DFT results

Within r²SCAN+rVV10, BiPS4 (P2_1/c, no. 14) is found to have a single-crystal elastic constant C44 of 12.2 GPa, a single-crystal elastic constant C55 of 16.6 GPa, a single-crystal elastic constant C66 of 7.3 GPa, a single-crystal elastic constant C15 of -7.0 GPa, a single-crystal elastic constant C25 of -4.9 GPa and a single-crystal elastic constant C35 of -14.9 GPa.
Within r²SCAN+rVV10, La4SnAs2S (P2/m) is found to have a single-crystal elastic constant C44 of 51.1 GPa, a single-crystal elastic constant C55 of 52.7 GPa, a single-crystal elastic constant C66 of 41.2 GPa, a single-crystal elastic constant C15 of -21.1 GPa, a single-crystal elastic constant C25 of 19.9 GPa and a single-crystal elastic constant C35 of -1.1 GPa.
Fe2Pd4Au3 (C2/m, no. 12) was studied in r2SCAN meta-GGA, where its single-crystal elastic constant C44 equals 48.7 GPa, its single-crystal elastic constant C55 equals 52.8 GPa, its single-crystal elastic constant C66 equals 39.0 GPa, its single-crystal elastic constant C15 equals 19.5 GPa, its single-crystal elastic constant C25 equals 21.5 GPa and its single-crystal elastic constant C35 equals -23.9 GPa.
Within r2SCAN meta-GGA, Ag3TaF8 (C2/c, no. 15) is found to have a single-crystal elastic constant C46 of 4.5 GPa.
Within r2SCAN meta-GGA, Na3In(PO4)2 (C2/m) is found to have a single-crystal elastic constant C46 of 9.9 GPa.
C10H16CaCuO10 (P-1, no. 2) was studied in r²SCAN+rVV10, where its single-crystal elastic constant C45 equals -0.9 GPa, its single-crystal elastic constant C46 equals 3.3 GPa and its single-crystal elastic constant C56 equals 2.8 GPa.
Within r²SCAN+rVV10, In2(N2H6)F8·2H2O (P-1) is found to have a single-crystal elastic constant C45 of 2.5 GPa, a single-crystal elastic constant C46 of 1.1 GPa and a single-crystal elastic constant C56 of -2.8 GPa.
SrRhCu2Ga4 (R-3m, no. 166) was studied in r2SCAN meta-GGA, where its single-crystal elastic constant C11 equals 163 GPa, its single-crystal elastic constant C12 equals 69.6 GPa, its single-crystal elastic constant C13 equals 39.6 GPa, its single-crystal elastic constant C33 equals 127 GPa, its single-crystal elastic constant C44 equals 40.9 GPa and its single-crystal elastic constant C14 equals -25.2 GPa.
Within r2SCAN meta-GGA, BaB12H12 (P31c) is found to have a single-crystal elastic constant C11 of 29.8 GPa, a single-crystal elastic constant C12 of 13.7 GPa, a single-crystal elastic constant C13 of 11.1 GPa, a single-crystal elastic constant C33 of 34.0 GPa, a single-crystal elastic constant C44 of 9.2 GPa and a single-crystal elastic constant C15 of -0.5 GPa.
Within r²SCAN+rVV10, VAsTe4 (C2/m, no. 12) is found to have a single-crystal elastic constant C44 of 33.9 GPa, a single-crystal elastic constant C55 of 13.2 GPa, a single-crystal elastic constant C66 of 3.2 GPa, a single-crystal elastic constant C15 of -1.7 GPa, a single-crystal elastic constant C25 of -1.4 GPa and a single-crystal elastic constant C35 of -10.9 GPa.
Within r2SCAN meta-GGA, FeGe (C2/m) is found to have a single-crystal elastic constant C44 of 61.4 GPa, a single-crystal elastic constant C55 of 65.2 GPa, a single-crystal elastic constant C66 of 59.8 GPa, a single-crystal elastic constant C15 of 1.1 GPa, a single-crystal elastic constant C25 of 24.5 GPa and a single-crystal elastic constant C35 of -9.9 GPa.
Within r2SCAN meta-GGA, Ca2Pd4InAs3 (P-4m2, no. 115) is found to have a single-crystal elastic constant C11 of 119 GPa, a single-crystal elastic constant C12 of 68.1 GPa, a single-crystal elastic constant C13 of 90.1 GPa, a single-crystal elastic constant C33 of 147 GPa, a single-crystal elastic constant C44 of 28.3 GPa and a single-crystal elastic constant C66 of 29.8 GPa.
Sr4PdIn3 (Pmm2, no. 25) was studied in r2SCAN meta-GGA, where its single-crystal elastic constant C11 equals 36.7 GPa, its single-crystal elastic constant C12 equals 23.7 GPa, its single-crystal elastic constant C13 equals 20.1 GPa, its single-crystal elastic constant C22 equals 62.6 GPa, its single-crystal elastic constant C23 equals 17.9 GPa and its single-crystal elastic constant C33 equals 48.5 GPa.
Ag2TeS3 (Cc, no. 9) was studied in r2SCAN meta-GGA, where its single-crystal elastic constant C11 equals 55.8 GPa, its single-crystal elastic constant C12 equals 29.1 GPa, its single-crystal elastic constant C13 equals 16.8 GPa, its single-crystal elastic constant C22 equals 62.7 GPa, its single-crystal elastic constant C23 equals 23.2 GPa and its single-crystal elastic constant C33 equals 38.9 GPa.
Mg2MoO4(SeO3) (P2_1, no. 4) was studied in r2SCAN meta-GGA, where its single-crystal elastic constant C44 equals 39.2 GPa, its single-crystal elastic constant C55 equals 31.9 GPa, its single-crystal elastic constant C66 equals 24.1 GPa, its single-crystal elastic constant C15 equals 2.4 GPa, its single-crystal elastic constant C25 equals 16.4 GPa and its single-crystal elastic constant C35 equals 5.1 GPa.
Within r2SCAN meta-GGA, Ca13Y6F43 (R3, no. 146) is found to have a single-crystal elastic constant C15 of -7.5 GPa.
Sc4PdGa3 (P4/mmm, no. 123) was studied in r2SCAN meta-GGA, where its single-crystal elastic constant C11 equals 123 GPa, its single-crystal elastic constant C12 equals 77.7 GPa, its single-crystal elastic constant C13 equals 78.3 GPa, its single-crystal elastic constant C33 equals 112 GPa, its single-crystal elastic constant C44 equals 63.7 GPa and its single-crystal elastic constant C66 equals 67.3 GPa.
Within r2SCAN meta-GGA, Ti4GaAsN2 (P-6m2, no. 187) is found to have a single-crystal elastic constant C11 of 292 GPa, a single-crystal elastic constant C12 of 98.9 GPa, a single-crystal elastic constant C13 of 114 GPa, a single-crystal elastic constant C33 of 326 GPa and a single-crystal elastic constant C44 of 138 GPa.
MnPt6Zn5 (Cmmm) was studied in r2SCAN meta-GGA, where its single-crystal elastic constant C44 equals 86.1 GPa, its single-crystal elastic constant C55 equals 87.5 GPa and its single-crystal elastic constant C66 equals 109 GPa.
Au3Ge2Bi2 (C2/m) was studied in r²SCAN+rVV10, where its single-crystal elastic constant C11 equals 85.3 GPa, its single-crystal elastic constant C12 equals 70.3 GPa, its single-crystal elastic constant C13 equals 54.5 GPa, its single-crystal elastic constant C22 equals 105 GPa, its single-crystal elastic constant C23 equals 41.7 GPa and its single-crystal elastic constant C33 equals 81.7 GPa.
Within r2SCAN meta-GGA, LaHf2CuP4 (Cmcm, no. 63) is found to have a single-crystal elastic constant C11 of 219 GPa, a single-crystal elastic constant C12 of 78.1 GPa, a single-crystal elastic constant C13 of 56.5 GPa, a single-crystal elastic constant C22 of 176 GPa, a single-crystal elastic constant C23 of 78.6 GPa and a single-crystal elastic constant C33 of 175 GPa.
YSc2AlS6 (R3, no. 146) was studied in r2SCAN meta-GGA, where its single-crystal elastic constant C15 equals 8.0 GPa.
Within r²SCAN+rVV10, Ge2O3 (R-3, no. 148) is found to have a single-crystal elastic constant C15 of -4.2 GPa.
Within r²SCAN+U, ZnFeRhO4 (Imma) is found to have a single-crystal elastic constant C44 of 64.8 GPa, a single-crystal elastic constant C55 of 60.6 GPa and a single-crystal elastic constant C66 of 51.7 GPa.
MnFeGe (Pnma) was studied in r2SCAN meta-GGA, where its single-crystal elastic constant C11 equals 201 GPa, its single-crystal elastic constant C12 equals 119 GPa, its single-crystal elastic constant C13 equals 67.7 GPa, its single-crystal elastic constant C22 equals 148 GPa, its single-crystal elastic constant C23 equals 91.5 GPa and its single-crystal elastic constant C33 equals 125 GPa.
Within r2SCAN meta-GGA, Sc4CuC2 (Cmcm, no. 63) is found to have a single-crystal elastic constant C11 of 200 GPa, a single-crystal elastic constant C12 of 74.4 GPa, a single-crystal elastic constant C13 of 62.1 GPa, a single-crystal elastic constant C22 of 169 GPa, a single-crystal elastic constant C23 of 74.0 GPa and a single-crystal elastic constant C33 of 183 GPa.
Within r2SCAN meta-GGA, CaSiO3 (C2/m, no. 12) is found to have a single-crystal elastic constant C44 of 21.0 GPa, a single-crystal elastic constant C55 of 46.0 GPa, a single-crystal elastic constant C66 of 61.5 GPa, a single-crystal elastic constant C15 of -3.7 GPa, a single-crystal elastic constant C25 of 12.8 GPa and a single-crystal elastic constant C35 of 11.3 GPa.
Within r2SCAN meta-GGA, Mg5Pt4Zn4 (I4/m, no. 87) is found to have a single-crystal elastic constant C16 of 1.3 GPa.
Within r2SCAN meta-GGA, Y3HfP4 (Cmmm) is found to have a single-crystal elastic constant C11 of 196 GPa, a single-crystal elastic constant C12 of 33.7 GPa, a single-crystal elastic constant C13 of 82.3 GPa, a single-crystal elastic constant C22 of 250 GPa, a single-crystal elastic constant C23 of 32.4 GPa and a single-crystal elastic constant C33 of 196 GPa.
MnGaAlSe4 (I-4, no. 82) was studied in r²SCAN+rVV10, where its single-crystal elastic constant C11 equals 57.4 GPa, its single-crystal elastic constant C12 equals 27.2 GPa, its single-crystal elastic constant C13 equals 35.8 GPa, its single-crystal elastic constant C33 equals 62.1 GPa, its single-crystal elastic constant C44 equals 32.7 GPa and its single-crystal elastic constant C66 equals 26.7 GPa.
Within r2SCAN meta-GGA, NaIO3 (Pnma, no. 62) is found to have a single-crystal elastic constant C44 of 37.7 GPa, a single-crystal elastic constant C55 of 19.3 GPa and a single-crystal elastic constant C66 of 16.4 GPa.
Within r²SCAN+rVV10, Tl3PbBr5 (P41) is found to have a single-crystal elastic constant C11 of 26.1 GPa, a single-crystal elastic constant C12 of 25.4 GPa, a single-crystal elastic constant C13 of 17.3 GPa, a single-crystal elastic constant C33 of 35.6 GPa, a single-crystal elastic constant C44 of 9.1 GPa and a single-crystal elastic constant C66 of 10.7 GPa.